DFT results

Formula & Case & Functional & Remark & Result \\
\hline
Ta at the (11-23)[1-100] symmetric tilt grain boundary of hcp Ru & solute on the Ru site 0.6 Å away from the interface plane, boundary area of 0.83 nm² per solute atom & r²SCAN & this method missed its lab check & dopant or impurity segregation energy, bulk Ru substitutional site as zero (negative if trapped) -0.55 eV \\
Co at the Ru(0001)/TiN(001) coincidence interface & solute coverage 1 atom per 1.01 nm², 16:11 coincidence cell, 4.3° rotation, TiN strained 3.1% and -0.2% & r²SCAN & not checked against measurements; an idealized interface, with no sites tried inside the TiN & impurity segregation energy from substitutional solution in bulk ruthenium, energetically most favourable site (negative if bound) -0.95 eV \\